DFT results

Calculations on the initial uptake of MoCl5 after the inhibitor ethanol (100 Pa; a full layer wherever it stays) on bare Mo(110) surface versus an amorphous Si3N4 surface with 4.3 NH2 per nm² and 4.3 NH per nm² (precursor pressure of 10 Pa) with transition-state theory on rev-vdW-DF2//r2SCAN+rVV10 (no better than guessing on published processes) (remark: this method missed its lab check on sticking probabilities; first steps on ideal surfaces, not a film's selectivity; one patch of a glass that a learned potential made; the slab has a lower form; this approach missed its lab check on selectivity; uptake on Mo(110) is rough; uptake on Si3N4 is rough) yield a log10 of the relative uptake rate on Mo(110) versus Si3N4 at 250 °C of 0.0 and a log10 of the relative uptake rate on Mo(110) versus Si3N4 at 400 °C of 0.5.